First-principles data

Calculations on HfTiN2 in P-6m2 with DFT (r2SCAN) yield a mean atomic volume of 10.6 A^3/atom.
With DFT (PBEsol), we obtain for HgPb2Sn in Cm (at 4.5 GPa) a mean atomic volume of 25.5 A^3/atom.
Calculations on Hf₉MoMn₃P in P6₃/mmc, No. 194 with DFT (PBE) yield a mean atomic volume of 18.6 A^3/atom.
With MACE-MPA-0 (machine-learned potential), we obtain for In₂GaAlSb₄ in Pmm2, No. 25 (-2% uniaxial strain along [010]) a mean atomic volume of 32.5 A^3/atom.
Calculations on Sn₂GeSiO₈ in P2/m, No. 10 (+3% biaxial strain in the (001) plane) with DFT (PBEsol) yield a mean atomic volume of 10.6 A^3/atom.
With rev-vdW-DF2, we obtain for AlB₅P₆ in Amm2, No. 38 (at 1.5 GPa) a mean atomic volume of 16.2 A^3/atom.
Calculations on Zn₃Cd₄SeTe₆ in Cm, No. 8 with PBE+D3 yield a mean atomic volume of 31.5 A^3/atom.
With DFT (PBEsol), we obtain for Nb₂MnSi₆ in C222, No. 21 (+3% biaxial strain in the (001) plane) a mean atomic volume of 14.2 A^3/atom.
Calculations on FeMnF₄ in Cmmm, No. 65 with revPBE yield a mean atomic volume of 13.5 A^3/atom.
Calculations on CaMnOS in Pmmm, No. 47 with MACE-MPA-0 (machine-learned potential) yield a mean atomic volume of 18.7 A^3/atom.
With SevenNet-l3i5 (machine-learned potential), we obtain for TiYTa2O8 in C2 a mean atomic volume of 11.9 A^3/atom.
With DFT (PBE), we obtain for La₂GaAlS₆ in C2/m, No. 12 a mean atomic volume of 21.5 A^3/atom.